Calculated properties

When the reaction O-H* + Hf(MeCp)2Me2 → O-Hf(MeCp)2Me* + CH4 (Hf(MeCp)2Me2 = dimethylbis(methylcyclopentadienyl)hafnium) at a full inhibitor layer of acetylacetone (enol) (bound by Hacac + OH* → C5H7O2* + H2O; 3.3 per nm²), less one molecule per cell, on amorphous HfO2 with 6.7 OH per nm² (1.19 nm² cell, gas at 10 Pa) is calculated with transition-state theory on optB88-vdW//r2SCAN+rVV10 (remark: not checked against measurements; a surface atom is drawn up, over an unknown barrier; an unconfirmed saddle; one patch of a glass that a learned potential made; with estimated vibrations), the log10(net TOF / s⁻¹) at 150 °C, without competing reactions is -12.0, the log10(net TOF / s⁻¹) at 250 °C, without competing reactions is -10.4 and the log10(net TOF / s⁻¹) at 350 °C, without competing reactions is -9.2.